First-principles data

[r²SCAN] YPtAl2 (No. 62): plasma frequency = 2.83 eV, rms Fermi velocity = 4.74 ×10⁵ m/s, resistivity times mean free path = 30.5 ×10⁻¹⁶ Ω m², lowest plasma frequency = 2.06 eV, highest plasma frequency = 3.83 eV, resistivity times mean free path along best axis = 17.5 ×10⁻¹⁶ Ω m²